Calculated properties

Crystal	Space group	Case	Method	Remark	Result
α-Al2O3	R-3c, rhombohedral	Li-for-Al substitution (LiAl), total magnetic moment 2 μB for q = +2 and 1 μB for q = +1	DFT-HSE06	-	transition level above valence band (+2/+1) 0.27 eV; transition level below conduction band (+2/+1) 7.84 eV
Ge4Se3S	P-1, triclinic	Sn-for-Se substitution (SnSe), alloy with ordered site occupancy, 2i crystallographic site with 3 adjacent germanium atoms, 2.57 Å away on average	DFT-HSE06	-	transition level above valence band (+4/+2) 0.31 eV; transition level below conduction band (+4/+2) 1.16 eV; transition level above valence band (+2/0) 0.33 eV; transition level below conduction band (+2/0) 1.14 eV
GaAl3P4	P-43m, cubic	As interstitial (As_i), ordered alloy	DFT-HSE06	a charge may not be stable; a lower state may be missing; the guest may have taken a host atom's site; this method missed its lab check	transition level above valence band (+4/+1) 0.06 eV; transition level below conduction band (+4/+1) 2.25 eV
B-Nb2O5	C2/c, monoclinic	Ag-for-Nb substitution (AgNb)	DD-RSH-CAM	less sure for a partly filled d or f shell; an unsure finite-size correction	transition level above valence band (+6/+5) 1.75 eV; transition level below conduction band (+6/+5) 3.06 eV
InAl3P4	P-43m	Rh on In's site, an ordered alloy	DFT-HSE06	less sure for a partly filled d or f shell; the host's gap may be too narrow	transition level above valence band (+1/0) 0.78 eV; transition level below conduction band (+1/0) 1.63 eV; transition level above valence band (0/-1) 1.18 eV; transition level below conduction band (0/-1) 1.22 eV
ferroelectric LiNbO3	R3c, rhombohedral	Ba-for-Nb substitution (BaNb)	DD-RSH-CAM	-	transition level above valence band (+3/+1) 2.46 eV; transition level below conduction band (+3/+1) 3.74 eV; transition level above valence band (+1/-1) 2.69 eV; transition level below conduction band (+1/-1) 3.50 eV; transition level above valence band (-1/-3) 3.10 eV; transition level below conduction band (-1/-3) 3.09 eV
wurtzite AlN	P63mc	Mg on Al's site next to Ti on Al's site, in its lowest form at each charge	DD-r2SCAN	its two charges lie on unlike sites or axes; not checked against measurements	transition level above valence band (0/-1) 4.52 eV; pressure coefficient of the transition level's height above the valence band (0/-1) 16 meV/GPa; pressure coefficient of the transition level's depth below the conduction band (0/-1) 28 meV/GPa
BN	F-43m, cubic	Ce-for-B substitution (CeB)	r2SCAN with HSE06 band edges	not converged with the cell's size; less sure for a partly filled d or f shell; the host's gap may be too narrow; not checked against measurements	transition level above valence band (+1/0) 3.91 eV; transition level below conduction band (+1/0) 1.88 eV
cubic BAs	F-43m, cubic	Nb-for-B substitution (NbB)	r2SCAN with HSE06 band edges	less sure for a partly filled d or f shell	transition level above valence band (+1/0) 0.72 eV; transition level below conduction band (+1/0) 1.11 eV; transition level above valence band (0/-1) 1.21 eV; transition level below conduction band (0/-1) 0.62 eV
alpha-quartz SiO2	P3221, trigonal	H–P complex (H_i–P_Si), M_tot = 1 μ_B at q = -1, M_tot = 0 μ_B at q = -2, metastable state at q = -1	DFT-HSE06	one charge is never the lowest (negative U); the pair isn't bound at some charges	transition level above valence band (-1/-2) 4.84 eV; transition level below conduction band (-1/-2) 2.98 eV
MgO	Fm-3m	Pd on Mg's site, net spin 0 μB at charge +2 and 1 μB at charge +1	DD-r2SCAN	-	transition level above valence band (+2/+1) 2.51 eV; transition level below conduction band (+2/+1) 6.12 eV
C	Fd-3m	Mg on C's site next to a vacancy of C, net spin 1 μB at charge +1 and 0 μB at charge 0	HISS	the spin is unsure; may be a broken-symmetry spin state; this method missed its lab check	transition level above valence band (+1/0) 0.57 eV; transition level below conduction band (+1/0) 5.45 eV
HfZrO4	Pc	Sb on Hf's site, net spin 1 μB at charge -2 and 0 μB at charge -3, in a metastable form at charge -2	DFT-r2SCAN	one charge is never the lowest (negative U); the same atoms are lower as another defect; this method missed its lab check	transition level above valence band (-2/-3) 3.69 eV; transition level below conduction band (-2/-3) 0.78 eV
GaSb	-	vacancy–Be complex (VSb–BeGa), minimum-energy configuration at every charge state	DFT-HSE06	not checked against measurements	transition level above valence band (+2/0) 0.11 eV; pressure coefficient of the transition level's height above the valence band (+2/0) -131 meV/GPa; pressure coefficient of the transition level's depth below the conduction band (+2/0) 284 meV/GPa
an extra Ge atom in phosphosilicate glass with one P to eight Si	-	mean over cells' lowest sites	PBEsol on r2SCAN geometries	not checked against measurements; the glass is a bond-switching model	transition level above valence band (+2/0) 2.05 eV
adjacent substitutional hafnium (on the tungsten site) and oxygen (on the selenium site) in free-standing monolayer 2H-WSe2	-	-	r2SCAN+rVV10	depends on the cell's size; such values missed their lab check	transition level above valence band (+1/0) -0.21 eV; transition level below conduction band (+1/0) 1.91 eV; transition level relative to the vacuum level (+1/0) -5.55 eV
Mg3CdTe4	P-43m, cubic	Ta interstitial (Ta_i), ordered alloy	DFT-HSE06	a lower state may be missing; spin-orbit coupling matters here, and is left out; less sure for a partly filled d or f shell; the host's gap may be too narrow; this method missed its lab check	transition level above valence band (+2/+1) 1.84 eV; transition level below conduction band (+2/+1) 0.92 eV
4H-SiC	P63mc, hexagonal	vacancy–O complex (VC–OC), on a hexagonal C lattice site and a quasi-cubic C lattice site, respectively, total spin moment 1 μB in the +3 charge state and 0 μB in the +2 charge state	DFT-HSE06	one charge is never the lowest (negative U); the pair isn't bound at some charges	transition level above valence band (+3/+2) 0.27 eV; transition level below conduction band (+3/+2) 2.87 eV
Ga3AlP4	P-43m, cubic	B interstitial (B_i), ordered alloy	DFT-HSE06	a lower state may be missing; a charge may not be stable; this method missed its lab check	transition level above valence band (+3/+1) 0.20 eV; transition level below conduction band (+3/+1) 2.08 eV
rhombohedral Bi2Te3	R-3m, rhombohedral	Na interstitial (Na_i)	HSE06 + a hydrogenic model with r2SCAN's band mass	a lower state may be missing; spin-orbit coupling matters here, and is left out; this method missed its lab check	transition level above valence band (+1/0) 0.86 eV; transition level below conduction band (+1/0) 0.00 eV
cubic Y2O3	Ia-3, cubic	Hf-for-Y substitution (HfY), Y site surrounded by 6 O atoms averaging 2.28 Å away, m_tot(q = 0) = 1 μB, m_tot(q = -1) = 0 μB, q = -1 not in its ground-state configuration	HISS	the host itself traps this carrier about as well; this method missed its lab check	transition level above valence band (0/-1) 6.36 eV; transition level below conduction band (0/-1) 0.06 eV
rock-salt PbSe	Fm-3m	Si on Pb's site	DD-RSH-CAM	spin-orbit coupling matters here, and is left out; this method missed its lab check	transition level above valence band (+2/0) 0.35 eV; transition level below conduction band (+2/0) 0.18 eV
GaAs	-	Cl-for-As substitution (ClAs), total magnetic moment 0 μB for q = +2 and 1 μB for q = +1	DFT-HSE06	one charge is never the lowest (negative U)	transition level above valence band (+2/+1) 1.28 eV; transition level below conduction band (+2/+1) 0.07 eV
hexagonal La2O3	-	vacancy–Hf complex (VO–HfLa), minimum-energy configuration at every charge state	DFT-r2SCAN	its two charges lie on unlike sites or axes; not checked against measurements	transition level above valence band (+2/+1) 3.61 eV; pressure coefficient of the transition level's height above the valence band (+2/+1) 28 meV/GPa; pressure coefficient of the transition level's depth below the conduction band (+2/+1) -26 meV/GPa
ZrSiO4	I41/amd	N on O's site, net spin 1 μB at charge +2 and 0 μB at charge +1, in a metastable form at charge +1	DFT-HSE06	one charge is never the lowest (negative U); the same atoms are lower as another defect	transition level above valence band (+2/+1) 1.49 eV; transition level below conduction band (+2/+1) 4.97 eV
As substituting for Ga in free-standing monolayer GaS	-	-	DFT-HSE06	a charge is only barely stable; such values missed their lab check	transition level above valence band (-1/-2) 3.15 eV; transition level below conduction band (-1/-2) 0.09 eV; transition level relative to the vacuum level (-1/-2) -3.63 eV
zinc-blende GaP	F-43m	Si on Ga's site next to Te on P's site, in its lowest form at each charge	DD-r2SCAN	the pair may not be bound; not checked against measurements	transition level above valence band (+2/0) 1.51 eV; pressure coefficient of the transition level's height above the valence band (+2/0) -7 meV/GPa; pressure coefficient of the transition level's depth below the conduction band (+2/0) -11 meV/GPa
β-Si3N4	-	Si–Mg complex (SiN–MgSi), N site surrounded by 3 Si atoms averaging 1.73 Å away, m_tot(q = +2) = 1 μB, m_tot(q = +1) = 0 μB, q = +2 not in its ground-state configuration	HISS	this method missed its lab check	transition level above valence band (+2/+1) 2.04 eV; transition level below conduction band (+2/+1) 4.58 eV
rhombohedral YOF	R-3m, rhombohedral	K-for-Y substitution (KY)	G0W0 from r2SCAN + r2SCAN relaxation energies	the host's gap may be too narrow; the carriers probably lie mostly on the host's atoms; not converged with the cell's size; not checked against measurements	transition level above valence band (+1/-1) 1.58 eV; transition level above valence band (-1/-2) 1.53 eV
HfSiO4	I41/amd, tetragonal	Co-for-Hf substitution (CoHf), minimum-energy configuration at every charge state	DFT-r2SCAN	not checked against measurements	transition level above valence band (-1/-2) 2.13 eV; pressure coefficient of the transition level's height above the valence band (-1/-2) 35 meV/GPa; pressure coefficient of the transition level's depth below the conduction band (-1/-2) -11 meV/GPa
monoclinic ZrO2	-	As-for-Zr substitution (AsZr), total magnetic moment 1 μB for q = 0 and 0 μB for q = -1	DFT-r2SCAN	one charge is never the lowest (negative U); this method missed its lab check	transition level above valence band (0/-1) 1.21 eV; transition level below conduction band (0/-1) 2.95 eV
Cu2O	Pn-3m	Mg on Cu's site, net spin 1 μB at charge 0 and 0 μB at charge -1, in a metastable form at charge 0	DD-r2SCAN	-	transition level above valence band (0/-1) 1.71 eV; transition level below conduction band (0/-1) 0.44 eV